Calculated properties

Calculations on N_O (2-fold site) in orthorhombic PdHgRh2O6 (space group Cmmm) (site fraction 1/18) with PBEsol yield a D(E) averaged from about 0.4 eV below to about 0.4 eV above E_F of 0.531 states/eV per atom. With TASK, we obtain for rhombohedral CaZnCdTeO6 (space group R3) an average electron effective mass of 0.39 m0.